Within r²SCAN, delafossite LaCuO2 is found to have a frequency of the strongest Raman-active phonon of 302 1/cm, a strongest Raman peak area as % of total spectral area of 91, a scattering efficiency of the strongest Raman line of 310 ×10⁻⁹ per cm per sr, a Raman efficiency summed over all modes of 350 ×10⁻⁹ per cm per sr and an isotropic average of the electronic dielectric tensor of 4.57.

Within r²SCAN+rVV10, Cd3BeTe4 (space group P-43m) (remark: without LO-TO splitting) is found to have a highest Γ-point phonon frequency of 394 1/cm.

Within r²SCAN, CdIn4P4Se (space group R3m) is found to have an ordinary index of refraction no (E ⊥ c) of 3.018 and a n (E ∥ c) of 3.017.

Within r²SCAN + spin-orbit coupling, electrons in the conduction band of Ba3Sc2O5F2 (space group I4/mmm) is found to have a Seebeck coefficient S at T = 900 K and doping concentration 1e+18 cm⁻³ of -745 μV/K, a Seebeck coefficient S at T = 900 K and doping concentration 1e+19 cm⁻³ of -547 μV/K, a Seebeck coefficient S at T = 900 K and doping concentration 1e+20 cm⁻³ of -353 μV/K and a Seebeck coefficient S at T = 900 K and doping concentration 1e+21 cm⁻³ of -181 μV/K.